Computed values

Q: What does B3LYP-D4/C-PCM give for the first intermediate in Ge–Sn bond rupture by aqueous HF₂⁻ attack on a GeH₃–SnH₃ cluster representing GeSn (3 further explicit waters, etchant at 1 mol/L, direct path with no adduct; at this point: with the bond broken and a new group on the center)?
A: The Ge–Sn_LG distance (LG: leaving group) is 3.614 Å, the new-bond length d(Ge–F) is 2.005 Å and the angle between the newly bound group and the leaving group at the reaction center is 167 °.

Q: What does B3LYP-D4/C-PCM give for the 3rd TS of Ge-Sn scission in GeSn wet etching (etchant HF, water solvent, cluster model Ge(OH)₃-SnH₃) (3 further explicit waters, etchant at 1 mol/L, associative path; at this point: H transfer)?
A: The Ge–Sn_LG distance (LG: leaving group) is 4.392 Å and the abs(ν_imag) is 1308 cm⁻¹.

Task: estimate the B3LYP-D4/C-PCM result for the second transition state in the aqueous cleavage of the Ge-Sn bond of GeF3-SnH3 (a cluster model of GeSn) by OH⁻ (3 further explicit waters, etchant at 1 mol/L, associative path; at this point: Ge-O forms and Ge-Sn breaks).
Answer: Ge–Sn_LG distance (LG: leaving group) 3.751 Å, abs(ν_imag) 47 cm⁻¹, forming Ge–O bond distance 1.902 Å and ∠(forming bond, bond to LG) 71 °

Task: estimate the B3LYP-D4/C-PCM result for the intermediate in the aqueous cleavage of the Ge-Sn bond of GeH3-SnH3 (a cluster model of GeSn) by water (3 further explicit waters, in pure water, direct path with no adduct; at this point: with the bond broken and a new group on the center).
Answer: Ge–Sn_LG distance (LG: leaving group) 5.226 Å, new-bond length d(Ge–O) 1.893 Å and angle between the newly bound group and the leaving group at the reaction center 68 °